## yttrium-doped wurtzite GaN (8.33% of cation sites), (0001) film, in-plane biaxial strain +2%, a single quasi-random Ga₄₄Y₄N₄₈ configuration
r2SCAN+rVV10 results
remark: not checked against measurements
longitudinal acoustic velocity along c (open circuit): 7.41 km/s

## bare Pnma-NiSi(010) (shortest cell edge along b), surface Si atom (bonded to 4 Ni and Si, and to Pt of the adsorbate; 0.2 Å above the adsorbate-free surface's top heavy atom) beside intact adsorbed Pt(MeCp)Me3, adsorption density 0.89 nm⁻²
r2SCAN ΔSCF on r2SCAN+rVV10 geometries results
remark: its lab check passed, but had no case like this; the thin slab distorts; the surface is metastable, as it has a lower form; partly dissociated, with a bond stretched by over 18%; at best metastable, as a reacted form is lower
Si 2p3/2 core-electron binding energy (CEBE) from E_F on a scale anchored to one measured line: 98.82 eV
Si 2p3/2 relative binding energy (substrate line set to zero): -0.75 eV
initial-state contribution to the Si 2p3/2 core-level shift relative to the substrate peak: -0.66 eV
Si 2p3/2 core-level shift from the substrate line (final-state part only): -0.09 eV

## lone silver atom on a free-standing one-layer h-BN membrane with a 21.8° pentagon/heptagon tilt grain boundary of the B-B bonded type
r2SCAN+rVV10 results
remark: not checked against measurements
E_a for penetration of the sheet from above, from the landing site: 5.45 eV
penetration barrier from below, relative to the landing site: 5.21 eV

## pseudomorphic Cu film on Co(0001)
r2SCAN+rVV10 results
misfit strain ε_m of the film, referenced to its own fcc (111) (tensile positive): -2.1 %

## phosphosilicate glass (PSG) with P:Si = 1:8 (Si₃₂P₄O₇₄ model), one He atom, deepest energy well in a single cell, centered 3.04 Å from the closest atom of the undisturbed matrix, with a closest contact of 3.08 Å between He and O
PBE0-D3(BJ) on r2SCAN+rVV10 geometries results
remark: not checked against measurements; the glass is a bond-switching model
incorporation energy relative to the isolated gas species (negative if bound): -0.05 eV

## amorphous 3:1:1 indium-gallium-zinc oxide, O atom (neighbours Ga at 1.85 Å (which has 5 O), Zn at 2.06 Å (5 O), In at 2.11 Å (4 O), In at 2.20 Å (6 O); 3.52 Å from the defect) at an O vacancy holding one H (charge 0; as H on metal; the missing O was bonded to 3 In; nearest metals In at 2.0 Å, In at 2.1 Å, In at 2.1 Å, Ga at 3.5 Å and In at 3.8 Å)
r2SCAN results
remark: a learned potential made the glass; it may ionize in a larger cell; this form is never the stable one in HSE06
s-projected atomic spin population (PAW sphere): 0.011 electrons
p spin population ρ_p inside the atom's PAW sphere: 0.076 electrons

## ionizing collision of an electron with a free NCO molecule producing CO + N⁺ + 2e, parent molecule: the neutral radical of the isocyanato ligand
ωB97M-V//ωB97X-D3(BJ) results
remark: not checked against measurements
reaction threshold energy from thermochemistry at 0 K: 17.03 eV

## non-crystalline Ga₂O₃, Ga atom (bonded to 5 O; 2.62 Å from the defect) at interstitial H (charge -1; as a hydroxyl; nearest metals Ga at 2.6 Å, Ga at 2.6 Å, Ga at 2.8 Å, Ga at 2.8 Å and Ga at 2.9 Å)
r2SCAN results
remark: such values missed their lab check; a learned potential made the glass; metals trap two of the electrons, and in HSE06 such forms are almost never as stable as charge +1
quadrupole interaction constant C_Q of the ⁷¹Ga nucleus: -17.2 MHz
EFG tensor asymmetry: 0.67

## reaction SiCH3* → CH3* + Si* on Si-terminated IrSi(011) (axes b < a < c)
harmonic transition-state theory on r2SCAN+rVV10//rev-vdW-DF2 results
remark: the same calculation in rev-vdW-DF2 missed its lab check on barriers
base-10 logarithm of the forward reaction rate constant in s⁻¹ at 200 °C: -1.1
base-10 logarithm of the forward reaction rate constant in s⁻¹ at 300 °C: 1.2
base-10 logarithm of the forward reaction rate constant in s⁻¹ at 400 °C: 2.9
log10 of the reverse rate coefficient in s⁻¹ per surface site at 300 °C, for unit coverages of the reacting species: 0.4

## the Sc adatom on Al/Sc-terminated L12 Al3Sc(211), ideal cut, lowest-energy termination
PBEsol results
remark: the same calculation in r2SCAN missed its lab check on pure metals' adatoms
migration barrier parallel to [011̄]: 0.21 eV
Q_∥ (E_f + E_m) for diffusion parallel to [011̄], stoichiometric crystal at 300 °C: 1.57 eV

## amorphous gallium-zinc oxide (1:2 Ga:Zn), O atom (bonded to 1 Ga and 3 Zn; 3.80 Å from the defect) at an O vacancy holding two H (charge 0; as two H on metals; the missing O was bonded to 2 Ga and 1 Zn; nearest metals Ga at 1.8 Å, Zn at 2.0 Å, Zn at 2.5 Å, Zn at 2.6 Å and Zn at 3.5 Å)
HSE06 on r2SCAN geometries results
remark: such values missed their lab check; a learned potential made the glass; includes a lasting rearrangement of the glass
oxygen-17 quadrupolar coupling C_Q: 3.06 MHz

## amorphous Al₂O₃ with 7.2 OH/nm², SiHCl3 adsorbed, 1.11 nm² supercell
HSE06-D3(BJ)//r2SCAN+rVV10 results
remark: not checked against measurements; includes a surface proton's move; one patch of a glass that a learned potential made; the slab has a lower form
molecular adsorption energy (negative if bound): -1.19 eV

## an adatom of Y on free-standing monolayer 2H-MoSe2
HSE06 results
remark: the same atoms are lower as another defect; such sites, shapes and spins missed their lab check
total spin moment, charge state +2: 1 μB
nearest-neighbour Y–Se distance in charge state +2: 2.70 Å
elevation of the yttrium atom above the sheet's outer plane of atoms with charge +2: 1.89 Å
net atomic charge of Y from Bader analysis, charge state +2: 1.60 e
total spin moment, charge state +1: 2 μB
nearest-neighbour Y–Se distance in charge state +1: 2.69 Å

## near-interfacial H_i defect in an a-SiO₂/a-InGaZnO₄ stack, on the a-SiO₂ side, 4.1 Å from interface 2, bonds: 1 O at charge +1, 1 Si at charge -1
HSE06 results
remark: one site in one model; a metastable level; not converged with the cell's size; this method missed its lab check; includes rebonding
ΔQ (0/-1): 16.2 amu^½ Å

## W [Im3̄m], freestanding 0.22 nm (110) film, 1 ML thick
PBEsol on rescaled r2SCAN geometries results
remark: this method missed its lab check on elements' work functions
work function: 5.40 eV

## an adlayer of atomic F on Ir(111), 1.03 nm² cell
rev-vdW-DF2 results
work function Φ at 7.8 nm⁻²: 7.64 eV
Bader net charge per adsorbed species (mean) at 7.8/nm²: -0.48 e
work function Φ at 9.7 nm⁻²: 8.00 eV
Bader net charge per adsorbed species (mean) at 9.7/nm²: -0.46 e
work function Φ at 11.6 nm⁻²: 8.29 eV
Bader net charge per adsorbed species (mean) at 11.6/nm²: -0.45 e